## Pd3Co3Si2Ge (Pm), +2.25% shear, axes [001] and [010]
optB88-vdW results
mean density of states in a window of roughly ±0.2 eV centred on EF: 0.801 states/eV per atom
spin polarization P close to the Fermi level: -42.13 %
largest atomic spin magnetic moment: 0.959 Bohr magnetons

## Li9Sn4 (P63/mmc)
DFT (r2SCAN) results
remark: doubtful: it includes the strain energy of another functional's geometry
ΔHf: -0.4 eV/atom